Task: estimate the rVV10 result for CH7Ga3O (space group P-1) ((010) plane strained biaxially by -1.2%).
Answer: volume 14 Å³ per atom

Q: What does PET-OMAD-S (machine-learned potential) give for RhPdAs (space group P-62m) (uniaxial strain ε = -2% along [0001])?
A: The volume is 15 Å³ per atom.